* rutile-type FeF₂, [110]–[001] shear strain: +3.38%: DFT (PBEsol) (remark: doubtful: it includes the strain energy of another functional's geometry) energy relative to the unstrained structure 1.124 meV atom⁻¹